Computed values

Calculations on the reaction [C7H17NO2Si]H* + HfCl4 → [C7H17NO2Si]HfCl3* + HCl at a full inhibitor layer of (3-aminopropyl)triethoxysilane (bound by APTES + H* → SiC7H18NO2* + C2H6O; 1.4 per nm²) on a-SiO₂ slab with 4.1 surface OH per nm² (in-plane cell area 1.45 nm², pressure of the gas 10 Pa) with transition-state theory on optB88-vdW//r2SCAN+rVV10 (remark: not checked against measurements; from a constrained structure, not a true saddle; one patch of a glass that a learned potential made; the products lie above the transition state; the slab has a lower form; with estimated vibrations) yield a log10 of the net turnover frequency in s⁻¹ at 150 °C, neglecting competing reactions of -3.6, a log10 of the net turnover frequency in s⁻¹ at 250 °C, neglecting competing reactions of -2.7 and a log10 of the net turnover frequency in s⁻¹ at 350 °C, neglecting competing reactions of -2.3.
Calculations on the reaction [C2F3O2]* + HfCp(NMe2)3 → NMe2* + [C2F3O2]Hf(C5H5)(NMe2)2 (HfCp(NMe2)3 = (cyclopentadienyl)tris(dimethylamido)hafnium) at a full inhibitor layer of CF3COOH (bound by CF3COOH + NH2* → C2O2F3* + NH3; 3.4 per nm²), less one molecule per cell, on amorphous Si3N4 with 4.3 NH2 and 4.3 NH per nm² (1.16 nm² cell, gas at 10 Pa) with transition-state theory on ωB97M-V//r2SCAN+rVV10 (remark: not checked against measurements; a higher saddle may lie on the way; an unconfirmed saddle; its edge-sharing tetrahedra may be unusually reactive; one patch of a glass that a learned potential made; the slab has a lower form; with estimated vibrations) yield a log10 of the net turnover frequency in s⁻¹ at 150 °C, neglecting competing reactions of -33.4, a log10 of the net turnover frequency in s⁻¹ at 250 °C, neglecting competing reactions of -28.2 and a log10 of the net turnover frequency in s⁻¹ at 350 °C, neglecting competing reactions of -24.7.
With transition-state theory on ωB97M-V//r2SCAN+rVV10, we obtain for the reaction Mo(CO)6 → Mo(CO)5* + CO at a full inhibitor layer of isopropanol (bound by iPrOH + OH* → C3H7O* + H2O; 3.6 per nm²), less one molecule per cell, on a-Al₂O₃ slab with 7.2 surface OH per nm² (in-plane cell area 1.11 nm², pressure of the gas 10 Pa) (remark: not checked against measurements; one patch of a glass that a learned potential made; the slab has a lower form; with estimated vibrations) a log10 of the net turnover frequency in s⁻¹ at 150 °C, neglecting competing reactions of -10.9, a log10 of the net turnover frequency in s⁻¹ at 250 °C, neglecting competing reactions of -8.8 and a log10 of the net turnover frequency in s⁻¹ at 350 °C, neglecting competing reactions of -7.4.
Calculations on the reaction Ru(EtCp)2 → C14H17Ru* + H* (by C-H scission, on the surface's metal atoms; Ru(EtCp)2 = bis(ethylcyclopentadienyl)ruthenium) at a full inhibitor layer of trimethoxy(propyl)silane (bound by Si(nPr)(OMe)3 → SiC5H13O2* + CH3O*; 1.7 per nm²), less one molecule per cell, on clean TiN(100) (in-plane cell area 1.78 nm², pressure of the gas 10 Pa) with transition-state theory on rev-vdW-DF2//r2SCAN+rVV10 (remark: not checked against measurements; a higher saddle may lie on the way; assumes that the H is carried off; from a constrained structure, not a true saddle; its electronic state is in doubt; other bonds change too; with estimated vibrations) yield a log10 of the net turnover frequency in s⁻¹ at 150 °C, neglecting competing reactions of -4.4, a log10 of the net turnover frequency in s⁻¹ at 250 °C, neglecting competing reactions of -3.7 and a log10 of the net turnover frequency in s⁻¹ at 350 °C, neglecting competing reactions of -3.2.
Calculations on the reaction Ru(EtCp)2 → C14H17Ru* + H* (by C-H scission; Ru(EtCp)2 = bis(ethylcyclopentadienyl)ruthenium) at a full inhibitor layer of acetylacetone (enol) (bound by Hacac → C5H7O2* + ½ H2; 2.7 per nm²), less one molecule per cell, on clean W(110) (in-plane cell area 1.48 nm², pressure of the gas 10 Pa) with transition-state theory on optB88-vdW//r2SCAN+rVV10 (remark: not checked against measurements; a spectator ligand has slipped on or left its metal; assumes that the H is carried off; with estimated vibrations) yield a log10 of the net turnover frequency in s⁻¹ at 150 °C, neglecting competing reactions of 4.2, a log10 of the net turnover frequency in s⁻¹ at 250 °C, neglecting competing reactions of 4.1 and a log10 of the net turnover frequency in s⁻¹ at 350 °C, neglecting competing reactions of 4.1.
With transition-state theory on r2SCAN+rVV10, we obtain for the reaction [C5H7O2]* + Hf(OtBu)4 → OtBu* + [C5H7O2]Hf(OtBu)3* (Hf(OtBu)4 = tetrakis(tert-butoxo)hafnium) at a full inhibitor layer of acetylacetone (enol) (bound by Hacac → C5H7O2* + ½ H2; 2.7 per nm²) on clean Cu(111) (in-plane cell area 1.48 nm², pressure of the gas 10 Pa) (remark: not checked against measurements; a product has no bond to the surface, and might desorb; from a constrained structure, not a true saddle; with estimated vibrations) a log10 of the net turnover frequency in s⁻¹ at 150 °C, neglecting competing reactions of -12.8, a log10 of the net turnover frequency in s⁻¹ at 250 °C, neglecting competing reactions of -11.2 and a log10 of the net turnover frequency in s⁻¹ at 350 °C, neglecting competing reactions of -10.1.
With transition-state theory on HSE06-D3(BJ)//r2SCAN+rVV10, we obtain for the reaction O-H* + HfCp2Cl2 → O-Hf(C5H5)2Cl* + HCl (HfCp2Cl2 = dichlorobis(cyclopentadienyl)hafnium) at a full inhibitor layer of (dimethylamino)trimethylsilane (bound by SiMe3(NMe2) + H* → SiC3H9* + C2H7N; 2.5 per nm²), less one molecule per cell, on a-HfO₂ slab with 6.7 surface OH per nm² (in-plane cell area 1.19 nm², pressure of the gas 10 Pa) (remark: not checked against measurements; from a constrained structure, not a true saddle; one patch of a glass that a learned potential made; with estimated vibrations) a log10 of the net turnover frequency in s⁻¹ at 150 °C, neglecting competing reactions of -4.2, a log10 of the net turnover frequency in s⁻¹ at 250 °C, neglecting competing reactions of -2.6 and a log10 of the net turnover frequency in s⁻¹ at 350 °C, neglecting competing reactions of -2.2.
With transition-state theory on r2SCAN+rVV10, we obtain for the reaction [C6H6N]* + Hf(NMe2)4 → NMe2* + [C6H6N]Hf(NMe2)3 (Hf(NMe2)4 = tetrakis(dimethylamido)hafnium) at a full inhibitor layer of aniline (bound by aniline → C6H6N* + ½ H2; 4.3 per nm²) on clean NiAl(110) (in-plane cell area 0.92 nm², pressure of the gas 10 Pa) (remark: not checked against measurements; an inhibitor lifts off the surface, over an unknown barrier; from a constrained structure, not a true saddle; its electronic state is in doubt; the final products' energy is unknown; with estimated vibrations) a log10 of the net turnover frequency in s⁻¹ at 150 °C, neglecting competing reactions of -53.1, a log10 of the net turnover frequency in s⁻¹ at 250 °C, neglecting competing reactions of -44.2 and a log10 of the net turnover frequency in s⁻¹ at 350 °C, neglecting competing reactions of -38.2.
Calculations on the reaction Ru(tmm)(CO)3 → Ru(tmm)(CO)2* + CO (Ru(tmm)(CO)3 = tricarbonyl(trimethylenemethane)ruthenium) at a full inhibitor layer of butylphosphonic acid (bound by BuPO3H2 + H* → PC4H10O3* + H2; 5.1 per nm²), less one molecule per cell, on H-passivated Si(100)-2×1 with each dimer atom bonded to one H (in-plane cell area 1.18 nm², pressure of the gas 10 Pa) with transition-state theory on r2SCAN+rVV10 (remark: not checked against measurements; from a constrained structure, not a true saddle; the final products' energy is unknown; with estimated vibrations) yield a log10 of the net turnover frequency in s⁻¹ at 150 °C, neglecting competing reactions of -65.9, a log10 of the net turnover frequency in s⁻¹ at 250 °C, neglecting competing reactions of -53.1 and a log10 of the net turnover frequency in s⁻¹ at 350 °C, neglecting competing reactions of -44.5.
With transition-state theory on r2SCAN+rVV10, we obtain for the reaction C2H5S* → C2H5* + S* at a full inhibitor layer of ethanethiol (bound by EtSH → C2H5S* + ½ H2; 5.9 per nm²) on clean Mo(110) (simulation cell cross-section 1.54 nm²) (remark: this method missed its lab check on layers' densities and losses; the loss may only thin the layer; the product can fall back, so it assumes a further step that takes 1 s; the products may lie far above their lowest places) a log10 of the net turnover frequency in s⁻¹ at 150 °C, neglecting competing reactions of -1.5, a log10 of the net turnover frequency in s⁻¹ at 250 °C, neglecting competing reactions of -1.2, a log10 of the net turnover frequency in s⁻¹ at 350 °C, neglecting competing reactions of -1.0 and a log10 of the net turnover frequency in s⁻¹ at 450 °C, neglecting competing reactions of -0.9.
Calculations on the reaction O-[C3H9Si]* + Hf(NMe2)4 → O-Hf(NMe2)3* + [C3H9Si]NMe2 (Hf(NMe2)4 = tetrakis(dimethylamido)hafnium) at a full inhibitor layer of (dimethylamino)trimethylsilane (bound by SiMe3(NMe2) + H* → SiC3H9* + C2H7N; 2.7 per nm²) on amorphous MoO₃ with an OH density of 4.1 nm⁻², as a model of native Mo oxide (in-plane cell area 1.46 nm², pressure of the gas 10 Pa) with transition-state theory on optB88-vdW//r2SCAN+rVV10 (remark: not checked against measurements; a structure isn't fully relaxed; from a constrained structure, not a true saddle; its electronic state is in doubt; one patch of a glass that a learned potential made; with estimated vibrations) yield a log10 of the net turnover frequency in s⁻¹ at 150 °C, neglecting competing reactions of -19.2, a log10 of the net turnover frequency in s⁻¹ at 250 °C, neglecting competing reactions of -16.2 and a log10 of the net turnover frequency in s⁻¹ at 350 °C, neglecting competing reactions of -14.1.
With transition-state theory on rev-vdW-DF2//r2SCAN+rVV10, we obtain for the reaction SiH3Me → SiH2Me* + H* (SiH3Me = methylsilane) on H-passivated Ge(100)-2×1 with each dimer atom bonded to one H (in-plane cell area 1.28 nm², pressure of the gas 10 Pa) (remark: this method missed its lab check on sticking probabilities; the product can fall back, so it assumes a further step that takes 1 s; with estimated vibrations) a log10 of the net turnover frequency in s⁻¹ at 150 °C, neglecting competing reactions of -15.2, a log10 of the net turnover frequency in s⁻¹ at 250 °C, neglecting competing reactions of -12.0, a log10 of the net turnover frequency in s⁻¹ at 350 °C, neglecting competing reactions of -10.4 and a log10 of the net turnover frequency in s⁻¹ at 450 °C, neglecting competing reactions of -10.5.
With transition-state theory on r2SCAN+rVV10, we obtain for the reaction Hf(MeCp)2Me(OMe) → Hf(MeCp)2(OMe)* + Me* (Hf(MeCp)2Me(OMe) = methoxo(methyl)bis(methylcyclopentadienyl)hafnium) on a-TiO₂ slab with 4.1 surface OH per nm² (in-plane cell area 1.46 nm², pressure of the gas 10 Pa) (remark: this method missed its lab check on sticking probabilities; a lower path may exist; one patch of a glass that a learned potential made; the product can fall back, so it assumes a further step that takes 1 s; the saddle covers only part of the step; with estimated vibrations) a log10 of the net turnover frequency in s⁻¹ at 150 °C, neglecting competing reactions of -1.2, a log10 of the net turnover frequency in s⁻¹ at 250 °C, neglecting competing reactions of -4.2, a log10 of the net turnover frequency in s⁻¹ at 350 °C, neglecting competing reactions of -6.4 and a log10 of the net turnover frequency in s⁻¹ at 450 °C, neglecting competing reactions of -8.0.
With transition-state theory on optB88-vdW//r2SCAN+rVV10, we obtain for the reaction [C6H17N2Si]* + Ru(chd)(CO)3 → [C6H17N2Si]Ru(chd)(CO)2* + CO (Ru(chd)(CO)3 = tricarbonyl(1,3-cyclohexadiene)ruthenium) at a full inhibitor layer of bis(dimethylamino)dimethylsilane (bound by SiMe2(NMe2)2 → SiC6H17N2* + ½ H2; 1.9 per nm²) on clean Ru(0001) (in-plane cell area 1.57 nm², pressure of the gas 10 Pa) (remark: not checked against measurements; a spectator ligand has slipped on or left its metal; from a constrained structure, not a true saddle; the true top may be higher; with estimated vibrations) a log10 of the net turnover frequency in s⁻¹ at 150 °C, neglecting competing reactions of -17.9, a log10 of the net turnover frequency in s⁻¹ at 250 °C, neglecting competing reactions of -15.2 and a log10 of the net turnover frequency in s⁻¹ at 350 °C, neglecting competing reactions of -13.4.
With transition-state theory on r2SCAN+rVV10, we obtain for the reaction O-H* + Hf(NMe2)4 → O-Hf(NMe2)3* + HNMe2 (Hf(NMe2)4 = tetrakis(dimethylamido)hafnium) at a full inhibitor layer of aniline (bound by aniline + OH* → C6H6N* + H2O; 3.9 per nm²), less one molecule per cell, on a-Ta₂O₅ slab with 4.7 surface OH per nm² (in-plane cell area 1.27 nm², pressure of the gas 10 Pa) (remark: not checked against measurements; from a constrained structure, not a true saddle; one patch of a glass that a learned potential made; the slab has a lower form; the top may be a constrained point on the way into the layer; with estimated vibrations) a log10 of the net turnover frequency in s⁻¹ at 150 °C, neglecting competing reactions of -1.4, a log10 of the net turnover frequency in s⁻¹ at 250 °C, neglecting competing reactions of -2.4 and a log10 of the net turnover frequency in s⁻¹ at 350 °C, neglecting competing reactions of -3.1.
Calculations on the reaction MoCl5 → MoCl4* + Cl* at a full inhibitor layer of (dimethylamino)trimethylsilane (bound by SiMe3(NMe2) + H* → SiC3H9* + C2H7N; 2.7 per nm²) on a-WO₃ with 4.1 OH/nm² (W native oxide model) (in-plane cell area 1.46 nm², pressure of the gas 10 Pa) with transition-state theory on rev-vdW-DF2//r2SCAN+rVV10 (remark: not checked against measurements; a higher saddle may lie on the way; a surface atom is drawn up, over an unknown barrier; an unconfirmed saddle; one patch of a glass that a learned potential made; the product can fall back, so it assumes a further step that takes 1 s; with estimated vibrations) yield a log10 of the net turnover frequency in s⁻¹ at 250 °C, neglecting competing reactions of -12.7, a log10 of the net turnover frequency in s⁻¹ at 400 °C, neglecting competing reactions of -12.9 and a log10 of the net turnover frequency in s⁻¹ at 550 °C, neglecting competing reactions of -13.0.